Simulation summary

HSE06 on r2SCAN geometries gives a Zn atom (neighbours O at 1.97, 1.99, 2.00 and 2.03 Å; nearest metal Zn at 2.82 Å; 2.4 Å from the defect) at an O vacancy (charge +1; the missing O was bonded to 2 Ga and 1 Zn; nearest metals Ga at 1.1 Å, Ga at 2.1 Å, Zn at 2.4 Å, Zn at 3.1 Å and Zn at 3.6 Å) in amorphous In-Ga-Zn-O (In:Ga:Zn = 1:3:6) (remark: a learned potential made the glass; this form is never the stable one in HSE06) a l = 0 component of the spin population in the atom's PAW augmentation sphere of -0.001 electrons, a spin-up minus spin-down p occupancy of the atom's PAW sphere of -0.001 electrons and a d component of the site-projected spin magnetisation (PAW sphere) of 0.001 electrons.
PBE0-D3(BJ) predicts that the gas-phase reaction Sn(CF3)Cl3 → SnCl3 + CF3 has an enthalpy of bond dissociation at 298 K of 219.3 kJ/mol and an entropy of reaction, ΔS_rxn (T = 298 K, P = 1 bar) of 181 J/(mol K).
transition-state theory on optB88-vdW//r2SCAN+rVV10 predicts that the reaction O-H* + Ru(EtCp)2 → O-Ru(EtCp)* + EtCpH (Ru(EtCp)2 = bis(ethylcyclopentadienyl)ruthenium) on amorphous InGaZnO4 with 6.9 OH per nm² (1.16 nm² cell, gas at 10 Pa) (remark: r2SCAN+rVV10 missed its lab check on sticking probabilities; one patch of a glass that a learned potential made; the slab has a lower form) has a base-10 logarithm of the reverse rate coefficient in s⁻¹ at 250 °C of 7.4 and a base-10 logarithm of the reactive sticking coefficient, 250 °C of -13.1.
B3LYP-D4/C-PCM gives the second transition state for Si-N bond cleavage in the silicon nitride cluster model Si(NH2)(OH)2-N(SiH3)2 by H3PO4 in water (3 further explicit waters, etchant at 1 mol/L, associative path; at this point: H transfer) a Si–N distance to the leaving group of 1.883 Å and a magnitude of the imaginary vibrational frequency of 802 1/cm.
scalar-relativistic r2SCAN predicts that the isolated neutral Nb–Lu diatomic system (lowest-energy state found, separate α and β spatial orbitals) has a total spin squared ⟨S²⟩ at an interatomic distance of 0.8 Å of 0.00, a total spin squared ⟨S²⟩ at an interatomic distance of 0.9 Å of 2.01, a total spin squared ⟨S²⟩ at an interatomic distance of 1 Å of 2.01, a total spin squared ⟨S²⟩ at an interatomic distance of 1.1 Å of 2.01, a total spin squared ⟨S²⟩ at an interatomic distance of 1.2 Å of 2.01 and a total spin squared ⟨S²⟩ at an interatomic distance of 1.3 Å of 2.01.
BEEF-vdW on rev-vdW-DF2 geometries predicts that an ordered monolayer of the carboxylic acid C13H26O2 (R-COOH → RCOO* + H*, R = dodecyl, H* on a surface anion) on clean TiO2 anatase (101) (remark: this kind of calculation missed its lab check) has a SAM packing density with the lowest energy per adsorbate (2.58 vs 3.45 vs 5.17) of 2.58 molecules/nm².
BEEF-vdW on rev-vdW-DF2 geometries gives an ordered monolayer of the phosphonic acid C8H19O3P (R-PO(OH)2 → RPO3H* + ½ H2, R = octyl) on bare Co(0001) (3.17 molecules per nm², 1 per cell) (remark: not checked against measurements; uncertain by about 0.2 μB) a change in spin moment of the ferromagnetic slab upon adsorption of 0.1 μB per molecule.
r2SCAN ΔSCF on r2SCAN+rVV10 geometries predicts that a surface Cu atom (bonded to 9 Cu, and to Ti of the adsorbate; level with the adsorbate-free surface's top heavy atom; one of 3 alike) beside the adsorbed product of the step Ti(NMe2)4 → Ti(NMe2)3* + NMe2* on clean Cu(111) (adsorbed at a surface density of 1.14 × 10¹⁴ per cm²) (remark: its lab check passed, but had no case like this; the product may have lower forms) has a BE(Cu 2p3/2) relative to the Fermi edge with single-line experimental calibration of 932.64 eV, an E_B(Cu 2p3/2) − E_B(substrate Cu 2p3/2) of -0.16 eV, a Cu 2p3/2 core-level shift excluding final-state screening, relative to the same line of the substrate of -0.18 eV and a final-state component of the Cu 2p3/2 CLS (referenced to the substrate line) of 0.02 eV.
DD-r2SCAN predicts that a vacancy of N in wurtzite AlN in P63mc (in its lowest form at each charge) (remark: not checked against measurements) has an ε(0/1+) − E_v of 4.75 eV, a pressure coefficient of ε(+1/0) − E_V of 1 meV/GPa and a rate of change with pressure of E_C − E_T for the (+1/0) level of 42 meV/GPa.
DFT-r2SCAN predicts that an In–vacancy defect pair (In_Hf–V_O) in baddeleyite-type HfO2 (at the O site with 3 Hf neighbors (average distance 2.08 Å), spin moment 1 μB in the 0 charge state and 0 μB in the -1 charge state) (remark: one charge is never the lowest (negative U); one vibration describes it poorly; the host also self-traps holes; such values missed their lab check) has an emission linewidth at 0 K for hole capture by the -1 charge state of 0.45 eV.
DFT-HSE06 gives ferroelectric orthorhombic (Pca2_1) Hf0.75Zr0.25O2 with 4.69% uncompensated oxygen vacancies (per O site) (σ = 0, Hf24Zr8O61 SQS (one configuration), monodomain, direction 1 = longest axis, direction 3 = +P defined from the fluorite structure) (remark: not checked against measurements) an elastic stiffness constant C44 of 93 GPa, an elastic stiffness constant C55 of 86 GPa and an elastic stiffness constant C66 of 128 GPa.
HISS gives a P–H defect pair (P_Si–H_i) in 4H-SiC (at a hexagonal (h) Si lattice site, total spin moment 0 μB in the +2 charge state and 1 μB in the +1 charge state, a metastable rather than ground state in the +2 charge state) (remark: one charge is never the lowest (negative U); the pair isn't bound at some charges; such values missed their lab check) a relaxation energy in charge state +2, from the equilibrium geometry of charge state +1 of 1.54 eV.